With HSE06, we obtain for C on N's site with added H near the interface of Al2O3 on GaN(0001) (1.5 Å deep in GaN, interface 1, Ga-face (0001) GaN/Al2O3) (remark: one site in one model; its depth differs with its charge; this method missed its lab check) a C-13 A_iso for the atom with the most unpaired spin in the +3 charge state of 48.3 MHz.

Calculations on a Si vacancy near the SiO2/4H-SiC(1-100) interface (interface 2, site 1.1 Å inside 4H-SiC, with 3 C and 1 O nearest neighbours bonded) with HSE06 (remark: one site in one model; the defect moves or rebonds away from this site; this method missed its lab check) yield a C-13 A_iso for the atom with the most unpaired spin in the 0 charge state of 71.0 MHz.

With HSE06, we obtain for C_O + H near the interface of amorphous Al2O3 on amorphous InGa3Zn2O8 (distance from interface 1 into the amorphous InGa3Zn2O8: 1.0 Å) (remark: one site in one model; the passivant doesn't stay bonded at the defect; its depth differs with its charge; this method missed its lab check) a C-13 A_iso for the atom with the most unpaired spin in the +2 charge state of 83.9 MHz.

With HSE06, we obtain for an interstitial C defect in the near-interface region of an Al2O3/4H-SiC(0001) stack (0.5 Å inside the a-Al2O3 layer from interface 2, the (000-1) C face of 4H-SiC, (1 C, 3 Si) bonding in the +2 charge state, (2 Al, 1 C, 1 Si) in the -4 charge state) (remark: one site in one model; involves a charge that breaks a bond of the interface's own; this method missed its lab check) a C-13 A_iso for the atom with the most unpaired spin in the -3 charge state of 89.0 MHz.